1. HfSnPtSe6 [R3], at 1.5 GPa: r²SCAN+D3(BJ) volumetric change -4.571 %
2. Al2Ga3NSb4 [R3m]: r²SCAN mass density 4.937 g/cm^3, mean nearest-neighbour (NN) spacing 2.454 Å, lattice parameter a 4.176 Å, unit-cell edge length c 51.05 Å, average distance from the N site to its 4 nearest neighbors 2.319 Å
3. Al5As4Bi3In2 [R3m], constrained to the In2Al5As4Sb3 lattice: LDA electronic DOS in a window of about ±0.4 eV centered on the Fermi energy 0.081 states/eV per atom
4. CrInO2 [R-3m], biaxially strained by +1% in the (11-20) plane: r²SCAN (remark: without LO-TO splitting) maximum zone-center phonon frequency (no LO-TO splitting) 594 cm^-1
5. Na4ZnAs2 [R-3m], -2.4% biaxial strain in the (0001) plane: r²SCAN volume 25.6 Å^3/atom
6. In4P3Bi [P-43m]: GFN1-xTB (tight binding) lowest zone-centre optic mode frequency (negative when imaginary) 35.85 cm^-1
7. Ba2O6RuSr [I4/m], -1.5% biaxial strain parallel to (001), zero out-of-plane strain: PET-OMat-S (machine-learned potential) (remark: not the ground state) lowest zone-centre optic mode frequency (negative when imaginary) 56.77 cm^-1
8. Sr4CdHgAs4 [Cm]: PET-MAD-S 1.6 (machine-learned potential) polycrystalline shear wave velocity 1.928 km s⁻¹, elastic-constant Debye temperature TD 208.4 K